Relaxed structures from a DFT study of an NbOI2-type monolayer of NbOCl2; at +4% strain along the halogen-bridged axis with the other axis held

They can include metastable forms, forms that only their symmetry keeps from distorting, and reference structures, such as a clean host or a free molecule. Many lattices were held, and may come from another functional.

A free-standing sheet (4 Cl, 2 Nb and 2 O atoms), relaxed in r2SCAN+rVV10:
8
Lattice="3.8656 0 0 0 6.9474 0 0 0 18" pbc="T T F"
Cl 0.049 0 7.07
Cl 0.049 3.474 7.374
Nb 0.049 1.505 9
O 1.982 1.544 9
Nb 0.049 5.443 9
O 1.982 5.403 9
Cl 0.049 3.474 10.626
Cl 0.049 0 10.93

A free-standing sheet (4 Cl, 2 Nb and 2 O atoms), relaxed in r2SCAN+rVV10:
8
Lattice="3.8656 0 0 0 6.9474 0 0 0 18" pbc="T T F"
Cl 0.02 0 7.105
Cl 0.001 3.474 7.41
Nb 0.145 1.505 9.033
O 1.964 1.547 9.033
Nb 0.145 5.443 9.033
O 1.964 5.4 9.033
Cl 0.001 3.474 10.656
Cl 0.02 0 10.961

A free-standing sheet (4 Cl, 2 Nb and 2 O atoms), relaxed in r2SCAN+rVV10:
8
Lattice="3.8656 0 0 0 6.9474 0 0 0 18" pbc="T T F"
Cl 0.049 0 7.069
Cl 0.049 3.474 7.38
O 1.979 1.53 9
Nb 3.803 1.502 9
Nb 0.161 5.445 9
O 1.985 5.417 9
Cl 0.049 3.474 10.62
Cl 0.049 0 10.931

A free-standing sheet (4 Cl, 2 Nb and 2 O atoms), relaxed in r2SCAN+rVV10 while held at one point of the path of reversal:
8
Lattice="3.8656 0 0 0 6.9474 0 0 0 18" pbc="T T F"
Cl 0.049 0 7.102
Cl 0.049 3.474 7.413
O 1.979 1.531 9.032
Nb 3.803 1.502 9.033
Nb 0.161 5.445 9.033
O 1.985 5.417 9.033
Cl 0.049 3.473 10.652
Cl 0.049 0 10.964

A free-standing sheet (4 Cl, 2 Nb and 2 O atoms), relaxed in r2SCAN:
8
Lattice="3.8808 0 0 0 6.9809 0 0 0 18" pbc="T T F"
Cl 0.049 0 7.073
Cl 0.049 3.49 7.379
Nb 0.049 1.511 9
O 1.99 1.547 9
O 1.99 5.434 9
Nb 0.049 5.47 9
Cl 0.049 3.49 10.621
Cl 0.049 0 10.927

A free-standing sheet (4 Cl, 2 Nb and 2 O atoms), relaxed in r2SCAN:
8
Lattice="3.8808 0 0 0 6.9809 0 0 0 18" pbc="T T F"
Cl 0.018 0 7.108
Cl 3.878 3.49 7.415
Nb 0.156 1.511 9.033
O 1.966 1.55 9.033
O 1.966 5.43 9.033
Nb 0.156 5.47 9.033
Cl 3.878 3.49 10.651
Cl 0.018 0 10.958

A free-standing sheet (4 Cl, 2 Nb and 2 O atoms), relaxed in r2SCAN:
8
Lattice="3.8808 0 0 0 6.9809 0 0 0 18" pbc="T T F"
Cl 0.049 0 7.071
Cl 0.049 3.49 7.386
O 1.991 1.531 9
Nb 3.806 1.508 9
O 1.989 5.45 9
Nb 0.173 5.473 9
Cl 0.049 3.49 10.614
Cl 0.049 0 10.929

A free-standing sheet (4 Cl, 2 Nb and 2 O atoms), relaxed in r2SCAN while held at one point of the path of reversal:
8
Lattice="3.8808 0 0 0 6.9809 0 0 0 18" pbc="T T F"
Cl 0.05 -0.001 7.104
Cl 0.05 3.491 7.418
O 1.991 1.531 9.031
Nb 3.806 1.508 9.033
O 1.989 5.45 9.034
Nb 0.173 5.473 9.033
Cl 0.049 3.49 10.647
Cl 0.049 0.001 10.962

A free-standing sheet (4 Cl, 2 Nb and 2 O atoms), relaxed in PBEsol:
8
Lattice="3.8683 0 0 0 6.9164 0 0 0 18" pbc="T T F"
Cl 0.049 0 7.089
Cl 0.049 3.458 7.391
Nb 0.049 1.504 9
O 1.983 1.543 9
Nb 0.049 5.413 9
O 1.983 5.373 9
Cl 0.049 3.458 10.609
Cl 0.049 0 10.911

A free-standing sheet (4 Cl, 2 Nb and 2 O atoms), relaxed in PBEsol:
8
Lattice="3.8683 0 0 0 6.9164 0 0 0 18" pbc="T T F"
Cl 0.02 0 7.125
Cl 3.867 3.458 7.427
Nb 0.145 1.504 9.033
O 1.968 1.546 9.032
Nb 0.145 5.412 9.033
O 1.968 5.371 9.033
Cl 3.867 3.458 10.639
Cl 0.02 0 10.941

A free-standing sheet (4 Cl, 2 Nb and 2 O atoms), relaxed in PBEsol:
8
Lattice="3.8683 0 0 0 6.9164 0 0 0 18" pbc="T T F"
Cl 0.049 0 7.088
Cl 0.049 3.458 7.398
O 1.976 1.527 9
Nb 3.805 1.501 9
Nb 0.162 5.415 9
O 1.991 5.389 9
Cl 0.049 3.458 10.602
Cl 0.049 0 10.912

A free-standing sheet (4 Cl, 2 Nb and 2 O atoms), relaxed in PBEsol while held at one point of the path of reversal:
8
Lattice="3.8683 0 0 0 6.9164 0 0 0 18" pbc="T T F"
Cl 0.05 6.915 7.121
Cl 0.049 3.459 7.43
O 1.976 1.529 9.03
Nb 3.805 1.501 9.033
Nb 0.162 5.414 9.033
O 1.99 5.389 9.036
Cl 0.049 3.457 10.635
Cl 0.049 0.001 10.945

A free-standing sheet (4 Cl, 2 Nb and 2 O atoms), relaxed in LDA:
8
Lattice="3.8211 0 0 0 6.854 0 0 0 18" pbc="T T F"
Cl 0.033 0.011 7.133
Cl 0.023 3.411 7.431
Nb 0.093 1.492 9.031
O 1.955 5.313 8.976
Nb 0.095 5.36 9.035
O 1.955 1.544 9.089
Cl 0.023 3.442 10.634
Cl 0.034 6.842 10.933

A free-standing sheet (4 Cl, 2 Nb and 2 O atoms), relaxed in LDA:
8
Lattice="3.8211 0 0 0 6.854 0 0 0 18" pbc="T T F"
Cl 0.049 0 7.099
Cl 0.049 3.427 7.399
Nb 0.002 1.492 9
O 1.952 1.541 9
O 1.967 5.313 9
Nb 0.095 5.362 9
Cl 0.049 3.427 10.601
Cl 0.049 0 10.901

A free-standing sheet (4 Cl, 2 Nb and 2 O atoms), relaxed in LDA while held at one point of the path of reversal:
8
Lattice="3.8211 0 0 0 6.854 0 0 0 18" pbc="T T F"
Cl 0.053 0.013 7.131
Cl 0.047 3.408 7.432
Nb 0.091 1.492 9.03
O 1.953 5.314 8.966
Nb 0.006 5.361 9.035
O 1.966 1.541 9.099
Cl 0.05 3.446 10.635
Cl 0.045 6.841 10.934

A free-standing sheet (4 Cl, 2 Nb and 2 O atoms), relaxed in LDA:
8
Lattice="3.8211 0 0 0 6.854 0 0 0 18" pbc="T T F"
Cl 0.065 0 7.1
Cl 0.076 3.427 7.398
Nb 0.002 1.493 9
O 1.963 1.545 9
O 1.963 5.309 9
Nb 0.002 5.361 9
Cl 0.076 3.427 10.602
Cl 0.065 0 10.9
